Within r²SCAN, a neutral Hg interstitial in CsHg2InTe4 (space group I222) (32-atom cell) is found to have a largest shift of a host atom of 0.119 Å. P_As (site 5 of 6) in AlGa2B3As6 (space group #1) (1 in 24) was studied in GGA-PBEsol (remark: doubtful: the cell isn't fully relaxed), where its substitution energy equals -0.37 eV.